Calculated properties

At the PBEsol on HSE06 geometries level, the In_Hf–v_O pair in m-hafnia (charge -2, spin 1/2, on the O site with 3 Hf at a mean 2.08 Å, about C1 symmetry, nucleus: Hf with 6 O at 2.10 to 2.24 Å, with the most spin) (remark: hardly checked against measurements for such a metal; the orbital term is left out, and may be large; the isotropic part lacks core polarization) shows an isotropic ¹⁷⁷Hf hyperfine coupling a of -10.2 MHz and an axial ¹⁷⁷Hf hyperfine coupling b (A∥ = a + 2b) of 7.57 MHz.